Calculated properties

crystal & space group & system & functional & remark & result \\
\hline
wurtzite gallium nitride & - & fluorine interstitial paired with beryllium incorporated on the gallium sublattice, charge -1, Cs symmetry, atom: the defect's Be, with 1 F and 3 N as neighbours & r2SCAN meta-GGA & - & ω$_{E}$ (stiffest axis, all other atoms clamped) 714 1/cm; single-atom vibrational frequency along the axis of intermediate stiffness with all other atoms frozen 542 1/cm; ν̃_E (softest axis, all other atoms fixed) 521 1/cm \\
cubic yttrium oxide & Ia-3 & native oxygen interstitial paired with aluminum incorporated on the yttrium sublattice, charge 0, C1 symmetry, atom: the defect's O, with 1 O, 1 Al and 2 Y as neighbours & r2SCAN meta-GGA & - & ω$_{E}$ (stiffest axis, all other atoms clamped) 637 1/cm; single-atom vibrational frequency along the axis of intermediate stiffness with all other atoms frozen 431 1/cm; ν̃_E (softest axis, all other atoms fixed) 246 1/cm \\
A-type lanthanum oxide & - & oxygen vacancy defect paired with nitrogen incorporated on the oxygen sublattice, charge -1, at a 4-fold site of O and a 6-fold site of O, Cs symmetry, atom: the defect's N, with 4 La as neighbours & r2SCAN meta-GGA & - & ω$_{E}$ (stiffest axis, all other atoms clamped) 485 1/cm; single-atom vibrational frequency along the axis of intermediate stiffness with all other atoms frozen 473 1/cm; ν̃_E (softest axis, all other atoms fixed) 412 1/cm \\
3C-SiC & F-43m & interstitial Si, 3C polytype, charge +2, Td symmetry, atom: the defect's Si, with 4 C and 6 Si as neighbours & RPBE at r2SCAN's lattice & the ground state's spin is unsure; another spin is lower in r2SCAN & ω$_{E}$ (stiffest axis, all other atoms clamped) 525 1/cm \\
hexagonal boron nitride & - & oxygen incorporated on the nitrogen sublattice paired with a nitrogen antisite on the boron site, at the measured lattice, charge +1, Cs symmetry, atom: the defect's N, with 2 N as neighbours & RPBE & - & ω$_{E}$ (stiffest axis, all other atoms clamped) 958 1/cm \\
zinc-blende gallium phosphide & - & oxygen incorporated on the phosphorus sublattice paired with magnesium incorporated on the gallium sublattice, charge 0, C3v symmetry, atom: the defect's Mg, with 1 O and 3 P as neighbours & r2SCAN meta-GGA & the cell may be too small & ω$_{E}$ (stiffest axis, all other atoms clamped) 291 1/cm; single-atom vibrational frequency along the axis of intermediate stiffness with all other atoms frozen 275 1/cm; ν̃_E (softest axis, all other atoms fixed) 275 1/cm \\
sinoite (disilicon dinitride oxide) & - & nitrogen antisite on the oxygen site, charge +1, Cs symmetry, atom: the defect's N, with 2 Si as neighbours & HSE06 at r2SCAN's lattice & - & ω$_{E}$ (stiffest axis, all other atoms clamped) 828 1/cm \\
diamond cubic Si & Fd-3m & Pt on Si's site next to interstitial Li, charge +1, C3v symmetry, atom: the defect's Li, with 9 Si and 1 Pt as neighbours & r2SCAN meta-GGA & the ground state's spin is unsure & ω$_{E}$ (stiffest axis, all other atoms clamped) 431 1/cm; single-atom vibrational frequency along the axis of intermediate stiffness with all other atoms frozen 411 1/cm; ν̃_E (softest axis, all other atoms fixed) 410 1/cm; highest local vibrational mode (LVM) frequency with only this atom allowed to move (64-site supercell, single-k-point sampling) 426 1/cm \\